Calculated properties

Task: estimate the G0W0 from r2SCAN result for BeRe₂B₂ (P4/mbm, #127).
Answer: G0W0 electron lifetime at 2 eV 10.8 fs, G0W0 electron inelastic mean free path at 2 eV 3.9 nm, G0W0 electron inelastic mean free path at 5 eV 1.9 nm, G0W0 quasiparticle lifetime of holes 2 eV below the Fermi level 13.8 fs and inelastic mean free path (IMFP) of 2 eV holes from G₀W₀ 5.4 nm

Q: What does r2SCAN+rVV10 give for NaAgIn2Se4 (R-3m)?
A: The volume per atom is 22.9 Å3/atom.